DFT results

1. CuCd2InS4 (space group I-42m), (110) surface, ending in S over 2 Cd, from the bulk band edges: r²SCAN electron affinity χ 4.8 eV
2. ScAs<sub>3</sub>S<sub>6</sub> (space group P2<sub>1</sub>/m, #11), (10-1) slab, outermost layer As, subsurface S and S, from the bulk band edges: r²SCAN+rVV10 electron affinity χ 4.4 eV
3. sodium dysprosium selenide NaDySe<sub>2</sub> (space group R-3m, #166), (0001) slab, outermost layer a half-occupied layer of Na, subsurface Se, from the bulk band edges: r²SCAN+rVV10 (remark: 4f levels left out) electron affinity χ 1.1 eV
4. SnC2O4 (space group C2/c), (10-1) surface, ending in O over O and C, from the bulk band edges: HSE electron affinity χ 3.8 eV